Q: What does Boltzmann equation in r2SCAN+rVV10 give for Hg4Se3S (Pmn2_1, No. 31)?
A: The mean width of the phonons, as a share of their frequency, in r2SCAN with dispersion forces at 300 K is 25.5 %.